Calculated properties

B3LYP-D4/C-PCM gives the second intermediate in the aqueous oxidation of the Si-Si bond of SiH2-SiH2 in the ring SiH2(SiH2)3 (a cluster model of amorphous silicon) by HO2⁻ (3 further explicit waters, etchant at 1 mol/L, multistep oxidation; at this point: with the bond broken and nothing in its place) a Si-Si distance (bond to the leaving group) of 4.333 Å.

B3LYP-D4/C-PCM predicts that aqueous SiH(OSiH3)(SiH3)-SiH3 (before any attack on the bond shown by the dash) has a Si-Si distance (bond to the leaving group) of 2.353 Å.

B3LYP-D4/C-PCM gives the first transition state in the aqueous cleavage of the Si-Si bond of Si(SiH3)2(OH)-SiH3 (a cluster model of silicon) by water (helped by HF) (3 further explicit waters, etchant at 1 mol/L, associative path; at this point: Si-O forms and H transfer) a Si-Si distance (bond to the leaving group) of 2.424 Å, a magnitude of the imaginary frequency of 210 cm-1, a Si-O distance (forming bond) of 2.179 Å and an angle between the forming bond and the bond to the leaving group of 176 degrees.

B3LYP-D4/C-PCM gives the first intermediate in the aqueous oxidation of the Si-Si bond of SiH2(OH)-SiH(SiH3)2 (a cluster model of silicon) by peracetic acid (3 further explicit waters, etchant at 1 mol/L, multistep oxidation; at this point: adduct) a Si-Si distance (bond to the leaving group) of 2.382 Å.